Formula, System, Method, Remark, Result
tetragonal (P42/nmc) Hf0.5Zr0.5O2 with Sc on 6.25% of the cation sites and P on 6.25% of the cation sites, "stress-free, one quasi-random Hf14Zr14Sc2P2O64 cell", r²SCAN+rVV10, "the tetragonal cell is distorted, and is tetragonal only on average", V/N_cation 33.30 Å3
"magnesium-doped HfO2 in the polar Pca2_1 phase, Mg on 6.25% of cation sites with compensating V_O on 3.12% of O sites", "(111) film at -2% biaxial strain, one quasi-random Hf30Mg2O62 cell", r²SCAN+rVV10, -, "V/N_cation 32.38 Å3; average anion off-centring along the polar direction, relative to the fluorite sites 0.256 Å; mean in-plane stress (tensile positive) -7.7 GPa"
"Ca and Si co-doped wurtzite Al0.75Sc0.25N (4.17% and 4.17% of cation sites, respectively)", "stress-free, one quasi-random Al32Sc12Si2Ca2N48 cell, uniform polarization reversal through the layered hexagonal structure", r²SCAN+rVV10, -, volume per cation site at the transition state 21.74 Å3; c/a (TS) 1.281; theoretical band-gap energy (at the transition state) 2.29 eV
polar orthorhombic (Pca21) Hf0.5Zr0.5O2 with uncompensated vacancies on 3.12% of the O sites, "clamped to the polar phase's (001) plane at -2% biaxial strain, in its own lowest orientation, one quasi-random Hf16Zr16O62 cell", r²SCAN+rVV10, -, V/N_cation 33.41 Å3; mean in-plane stress (tensile positive) 0.1 GPa
"h-BN-like ZnS with 33.3% Mg substitution on the cation sublattice, layers constrained to be planar", "stress-free, one quasi-random Zn32Mg16S48 cell", r²SCAN+rVV10, -, V/N_cation 39.75 Å3; c/a ratio 1.375
"Sr and Ge co-doped wurtzite AlN (4.17% and 4.17% of cation sites, respectively)", "stress-free, one quasi-random Al44Sr2Ge2N48 cell, lowest unconstrained path found for polarization reversal in 48 formula units", r²SCAN+rVV10, -, volume per cation site at the transition state 21.90 Å3; c/a (TS) 1.624; theoretical band-gap energy (at the transition state) 3.29 eV
polar o-Hf0.5Zr0.5O2 co-doped on the cation sublattice with Y (6.25%) and W (3.12%), "stress-free, one quasi-random Zr15Hf14Y2WO64 cell, lowest unconstrained path found for polarization reversal in 32 formula units", r²SCAN+rVV10, the saddle is unconfirmed, volume per cation site at the transition state 33.89 Å3; theoretical band-gap energy (at the transition state) 3.42 eV
AlN in the wurtzite structure with 25% Mg and 25% Hf cation substitution and sequential dopant filling of adjacent basal planes, "stress-free, Al24Mg12Hf12N48 cell", r²SCAN+rVV10, -, V/N_cation 24.12 Å3; c/a ratio 1.602; average internal parameter u 0.3812
polar o-Hf0.5Zr0.5O2 co-doped on the cation sublattice with Ge (3.12%) and Ce (3.12%), "stress-free, one quasi-random Hf15Zr15GeCeO64 cell", r²SCAN+rVV10, -, "V/N_cation 33.67 Å3; average anion off-centring along the polar direction, relative to the fluorite sites 0.265 Å"
zinc blende GaN with Be on 25% of the cation sites and Ge on 25% of the cation sites, "stress-free, one quasi-random Ga24Be12Ge12N48 cell", r²SCAN+rVV10, -, V/N_cation 20.58 Å3
layered hexagonal (held flat) Al0.75Sc0.25N with Si on 6.25% of the cation sites and compensating vacancies on 2.08% of the cation sites, "clamped to the wurtzite phase's (0001) plane at +1% biaxial strain, one quasi-random Al32Sc12Si3N48 cell", r²SCAN+rVV10, -, V/N_cation 20.25 Å3; c/a ratio 1.369; mean in-plane stress (tensile positive) -19.0 GPa
"barium-doped ZrO2 in the polar Pca2_1 phase, Ba on 6.25% of cation sites with compensating V_O on 3.12% of O sites", "(001) film at -2% biaxial strain, one quasi-random Zr30Ba2O62 cell, lowest unconstrained path found for polarization reversal in 32 formula units", r²SCAN+rVV10, -, volume per cation site at the transition state 33.62 Å3; theoretical band-gap energy (at the transition state) 4.06 eV